Compound	Method	Remark	Result
corundum-structured In2O3(0001) with a Pd(111) overlayer	r²SCAN+rVV10	-	equilibrium interface separation deq 2.15 Å
Fm-3m Cu(111) on Pn-3m SiC2N4(111)	r²SCAN+rVV10 with HSE06 band edges	this method failed a lab check: a barrier's change between two metals on one substrate	n-type Schottky barrier height 2.69 eV; p-type Schottky barrier height 2.87 eV